a-InGaZnO4 (cooling rate 270 K/ps), O atom (of a hydroxyl; neighbours Zn at 2.03 Å (which has 4 O), Zn at 2.07 Å (4 O), In at 2.33 Å (6 O); H at 0.965 Å; 0.97 Å from the defect) at interstitial H (charge +1; as a hydroxyl; nearest metals Zn at 2.6 Å, Zn at 2.6 Å, Zn at 2.7 Å, In at 2.9 Å and Ga at 3.1 Å), broadened by 1 eV, energy scale aligned to the experimental peak of ZnO; r2SCAN with a full core hole (remark: such values missed their lab check; a learned potential made the glass); O K-edge absorption onset at a cross section of 0.25 Mb: 533.18 eV; spectral centroid Ec of the oxygen K-edge absorption in the range 528 to 548 eV: 539.33 eV; energy of the 1st of 3 peaks in the oxygen K-edge X-ray absorption spectrum: 535.6 eV; absorption peak position E_peak at the O K edge (peak 2 of 3): 541.3 eV; hν at O K-edge XAS peak 3 of 3: 544.8 eV